Within PBEsol, V$_{6}$RhNi [Pm$\bar{3}$, #200] is found to have an enthalpy of formation of -0.25 eV atom⁻¹.

ordered Sn$_{0.75}$Ge$_{0.25}$S$_{0.5}$Se$_{1.5}$ [P3m1, #156] (-1.6% biaxial strain in the (0001) plane) was studied in rVV10, where its E(ε) − E(0) equals 4.549 meV/atom and its average in-plane stress (tensile positive) equals -1.843 GPa.